DFT results

Calculations on the (11-20) facet of gallium aluminum arsenide GaAlAs2 (P3m1) (10.1 Å film) with PBE yield a mean NN distance of 2.465 angstrom, a film thickness t from the outermost nuclear positions of 8.544 angstrom and a shortest interatomic contact of 2.422 angstrom.
Calculations on the (010) facet of MnP-type CrP (4.5 Å film) with PBEsol (remark: doubtful) yield a mean NN distance of 2.243 angstrom, a film thickness t from the outermost nuclear positions of 3.123 angstrom and a shortest interatomic contact of 2.211 angstrom.
Calculations on a sheet of niobium tin platinum sulfide NbSnPtS6 (Cm) (1 layer) with PBE+D3(BJ) yield a mean NN distance of 2.430 angstrom, a thickness between the outermost atoms of 3.100 angstrom, an a of 3.501 angstrom and a unit-cell parameter b of 18.07 angstrom.
Calculations on the (11-20) facet of GaBAsSb (R3m) (3.8 Å film) with PBEsol yield a mean NN distance of 2.156 angstrom, a film thickness t from the outermost nuclear positions of 2.581 angstrom and a shortest interatomic contact of 2.011 angstrom.